DFT results

PBEsol+U gives Cu4IBr3 (P-43m) a mean electronic relative permittivity of 5.143, a long-wavelength refractive index (mean over directions) of 2.268 and a birefringence (extraordinary less ordinary index) of 0.000.

LDA predicts that neutral antisite B on the Al sublattice in rhombohedral AlBN₂ (R3m) (supercell size: 28 atoms, reference: pure elements) (remark: doubtful: it includes the strain energy of another functional's geometry) has a formation energy of 0.22 eV.